{"compound": "amorphous SiO2 surface model (OH coverage = 4.1 nm⁻²)", "system": "band of the O-H stretch of hydrogen-bonded OH bonded to Si (the higher in wavenumber of 2 such; 2 modes per cell) at the reacting site before the step O-H* + (O)2Hf(C5H5)(NMe2)* → (O)3Hf(C5H5)* + HNMe2 (earlier: HfCp(NMe2)3 binds at O-H and loses NMe2 as HNMe2, then the grafted group loses NMe2 as HNMe2 to another O-H), simulation cell of 1.5 nm²", "method": "PBEsol", "remark": "not checked against measurements; one small patch, and a learned potential made the glass; rough, from few k-points", "IR intensity per cell summed over both in-plane directions [km/mol]": 2400}